Computed values

formula	symmetry	system	theory	result
Hf2Sn2S7Te	Cm	at 4 GPa	PET-OMAD-S (machine-learned potential)	volume 21.8 Å³ per atom
SnMgO2	P4mm	-	mBJ	hole conductivity effective mass (directional harmonic mean) 1.944 m_0